Calculations on GaBiO2S (#99) with HSE yield a lattice constant a of 3.776 Å, a lattice constant c of 5.644 Å, a density of 7.074 g/cm³ and a mean distance to the nearest neighbour of 2.119 Å.